PBEsol on HSE06 geometries gives ruthenium on the indium site in bixbyite In2O3 (charge +2, spin 3/2, on the In site with 6 O at a mean 2.18 Å, about S6 symmetry, nucleus: Ru with 6 O at 1.96 to 1.97 Å, part of the defect and with the most spin) (remark: transition-metal guests' couplings missed their lab check; the orbital term is left out, and may be large) an isotropic ¹⁰¹Ru hyperfine coupling a of 39.6 MHz and an axial ¹⁰¹Ru hyperfine coupling b (A∥ = a + 2b) of -1.32 MHz.

HSE06 hybrid DFT gives Ru on Zn's site in wurtzite ZnO (space group P63mc) (charge +1, spin 5/2, about C3v symmetry, nucleus: Ru with 4 O at 2.04 to 2.05 Å, part of the defect and with the most spin) (remark: transition-metal guests' couplings missed their lab check; the orbital term is left out, and may be large) an isotropic ¹⁰¹Ru hyperfine coupling a of 84.4 MHz and an axial ¹⁰¹Ru hyperfine coupling b (A∥ = a + 2b) of -0.03 MHz.

DD-PBE0 on HSE06 geometries gives ruthenium on the hafnium site in monoclinic HfO2 (space group No. 14) (charge +2, spin 1, about C1 symmetry, nucleus: Ru with 7 O at 1.85 to 2.13 Å, part of the defect and with the most spin) (remark: transition-metal guests' couplings missed their lab check; the orbital term is left out, and may be large) an isotropic ¹⁰¹Ru hyperfine coupling a of 65.3 MHz and an axial ¹⁰¹Ru hyperfine coupling b (A∥ = a + 2b) of -8.98 MHz.

r2SCAN on HSE06 geometries gives interstitial ruthenium in diamond cubic Si (charge -1, spin 1/2, about D2d symmetry, nucleus: Ru with 10 Si at 2.44 to 2.73 Å, part of the defect and with the most spin) (remark: transition-metal guests' couplings missed their lab check; the orbital term is left out, and may be large) an isotropic ¹⁰¹Ru hyperfine coupling a of 67.3 MHz and an axial ¹⁰¹Ru hyperfine coupling b (A∥ = a + 2b) of 12.3 MHz.